First-principles data

Formula, Space group, System, Functional, Remark, Result
rhombohedral Ge₂S₃, "R3̄, #148", uniaxial strain ε = -2% along [0001], rVV10, without LO-TO splitting, maximum zone-center phonon frequency (no LO-TO splitting) 274 cm⁻¹
LaNiCuSi2, I-4m2, -, HSE06 hybrid DFT, -, computed electronic band gap 0.00 eV
tetragonal BiHf₂Nb, "P4/mmm, #123", cell parameters taken from Hf₂NbSb, r2SCAN meta-GGA, -, avg. NN distance rNN 2.989 Å; average distance from the Bi site to its 10 nearest neighbors 3.060 Å
monoclinic In₃La₂Zn, "Cm, #8", -, HSE06 hybrid DFT, -, DOS within ~0.2 eV of EF 0.655 states/eV per atom